Cl-precovered Rh(211) (5.6 Cl per nm²) with adsorbed O2, 1.07 nm² cell by r2SCAN+rVV10//rev-vdW-DF2 (remark: the same calculation in rev-vdW-DF2 missed its lab check on clean surfaces; an adsorbed state may be short-lived; it may split as it lands; the slab's lower magnetic state isn't used) -> change in adsorbate binding energy from the clean surface (positive = weakened, negative = strengthened) 1.04 eV
OH adsorbed on Mo(110) precovered with 2.3 (EtCp) per nm², 1.75 nm² cell by r2SCAN+rVV10//rev-vdW-DF2 (remark: the same calculation in rev-vdW-DF2 missed its lab check on clean surfaces; the clean surface's cell may differ in width) -> change in adsorbate binding energy from the clean surface (positive = weakened, negative = strengthened) 0.24 eV
H2O adsorbate on Ru(0001) precovered with acetylacetonate (acac) at an areal density of 2.5 nm⁻², 1.59 nm² cell, acac: acetylacetonate by RPBE//rev-vdW-DF2 (remark: the same calculation in rev-vdW-DF2 missed its lab check on clean surfaces; the clean surface's cell may differ in width) -> change in adsorbate binding energy from the clean surface (positive = weakened, negative = strengthened) -0.20 eV
Ir(EtCp)(CO)2 adsorbed on Ir(111) precovered with 7.4 O per nm², 1.61 nm² cell by rev-vdW-DF2 (remark: this method missed its lab check on clean surfaces; an adsorbate's ring lies on the surface, and has nearly left its metal) -> change in adsorbate binding energy from the clean surface (positive = weakened, negative = strengthened) 1.62 eV